Simulation summary

compound; symmetry; system; theory; remark; enthalpy of formation [eV/atom]
rhombohedral Co2IrDy; R-3m; -; DFT (PBE); -; -0.31
monoclinic Bi5Sb3S12; Pm; -; r2SCAN meta-GGA; -; -0.38
ScLuSe3; R-3c; -; DFT (PBE); -; -1.51
orthorhombic ordered SnS0.8Se0.2; Immm; -; DFT (PBE); -; -0.40
monoclinic Li2H2OS; Pm; -; DFT-LDA; -; -1.34
orthorhombic Pt2Fe9Ge; Cmmm; -; DFT (PBE); -; -0.08
HfSnO4; P-4m2; -; revPBE; doubtful: it includes the strain energy of another functional's geometry; -2.29
tetragonal HfSi4C3Ge2; I-4m2; -; DFT (PBEsol); -; 0.17
hexagonal SnAgNa2; P6_3/mmc; -; MACE-MPA-0 (machine-learned potential); -; -0.16
HfZrTiN3; P3m1; -; LAK; doubtful: it includes the strain energy of another functional's geometry; -1.78
ScTaNb2Mn2; Imm2; -; RPBE; doubtful: it includes the strain energy of another functional's geometry; 0.04
Ga5P2As2Sb; Cm; -; DFT (PBEsol); -; -0.29
Hg5S3SeTe; R3m; -; DFT (PBE); -; -0.29
tetragonal VLuN2F2; P-4m2; -; DFT (PBE); -; -1.94
orthorhombic RuSc3C4; Immm; -; vdW-DF; doubtful: it includes the strain energy of another functional's geometry; -0.60
HfZrGe2O8; C222; -; WC; doubtful: it includes the strain energy of another functional's geometry; -2.51
tetragonal TeSMo2O12; I4mm; -; DFT (PBEsol); doubtful: it includes the strain energy of another functional's geometry; -1.06
NbPO5; P4/nmm; started as P4/n; MACE-MPA-0+D3(BJ) (machine-learned potential); -; -2.61
Ni2PdCuSn4; P2/m; -; SevenNet-l3i5 (machine-learned potential); -; -0.26
monoclinic Ta2I; C2/m; -; LAK; doubtful: it includes the strain energy of another functional's geometry; 0.56
monoclinic Al2Ga4Sb2PN3; Pm; -; DFT (PBEsol); -; -0.22
ZrMoS4; -; sheet; DFT (PBE); -; -1.04
SnZr2CGe2; I-4m2; -; DFT-LDA; doubtful: it includes the strain energy of another functional's geometry; 0.03
Sc5InN6; C2/m; -; DFT (PBEsol); -; -1.67